Calculated properties

compound & space group & system & theory & DOS near EF (about ±0.4 eV) [states/eV per atom] \\
\hline
Si₈C₇Ge & Pmm2, orthorhombic & neutral Si monovacancy (V_Si) (site 3 of 6), 64-atom supercell & GFN1-xTB (tight binding) & 0.171 \\
Ti2Al2Hf2C5 & R-3m & neutral Ti vacancy, 33-atom cell & GGA-PBEsol & 0.201 \\
Hf₅Al₁₁ & P4mm, tetragonal & neutral Al monovacancy (V_Al) (site 4 of 7), 32-atom supercell & HSE & 0.309 \\
Zr₄NbCN₄ & R3̄m, rhombohedral & neutral Zr monovacancy (V_Zr) (next to 6 N), 30-atom supercell & r²SCAN+SOC & 0.249 \\
LaRhGe₂ & Cmcm, orthorhombic & neutral La monovacancy (V_La), 32-atom supercell & HISS & 0.397 \\
ScPt₂Zn & I4̄m2, tetragonal & neutral Pt-on-Sc antisite (Pt_Sc), 36-atom supercell & LDA & 0.407 \\
La₂Zn₂Al₃ & P2₁/m, monoclinic & neutral Zn monovacancy (V_Zn), 28-atom supercell & GGA-PBEsol & 0.703 \\
Ga₆Al₂N₅As₃ & P1, triclinic & - & r²SCAN & 0.041 \\
Ca₂Cu₃ZnGa₄ & P4̄m2, tetragonal & neutral Ga-on-Cu antisite (Ga_Cu) (5-fold site), 30-atom supercell & HISS & 0.314 \\
Pt₃Pd₃Zn & P6₃/m, hexagonal & neutral Pt-on-Zn antisite (Pt_Zn), 28-atom supercell & HISS & 0.823 \\
PtNi2CuAl4 & Pmmm & - & GAM & 0.335 \\
Sc₃Sb₂S & P3̄m1, trigonal & neutral Sb-on-Sc antisite (Sb_Sc) (next to 6 Sb), 24-atom supercell & mBEEF & 0.333 \\
Ti₂Ta₂NbRu₅ & P4/mmm, tetragonal & - & HSE & 0.315 \\
Sc8SnSb5 & I-4 & As substituting for Sb (site 1 of 2), 1 in 10 & TM & 0.911 \\
AuCu2Sn3 & P-3m1 & - & r²SCAN+D3(BJ)-ATM & 0.302 \\
NbPdCu₄ & F4̄3m, cubic & neutral Cu-on-Pd antisite (Cu_Pd), 24-atom supercell & GGA-PBEsol & 0.538 \\